Calculated properties

We ran r2SCAN with half a core hole on an O atom (neighbours Ga at 1.82 Å (which has 4 O), Ga at 1.86 Å (4 O), In at 2.23 Å (6 O)) in a-InGaZnO₄ (cooling rate 3 K/ps) (non-defective cell, melt-quench realization 4, spectrum broadened by 1 eV, photon energies calibrated using the experimental ZnO peak) (remark: not checked against measurements; a learned potential made the glass) and found that its absolute height of the 1st of 2 peaks in the oxygen K-edge absorption spectrum is 0.93 Mb and its σ_peak (O K-edge, 2nd of 2 peaks) is 1.18 Mb.